Calculated properties

Calculations on Co3NiAl4 in Im-3m with r2SCAN meta-GGA yield a lowest zone-center optical phonon frequency (negative if imaginary) of 171.9 1/cm.

With HSE06 hybrid DFT, we obtain for GeSi₅C₂ in No. 25 (+3.6% [100] uniaxial strain, lateral dimensions fixed) a lowest zone-center optical phonon frequency (negative if imaginary) of 111.3 1/cm.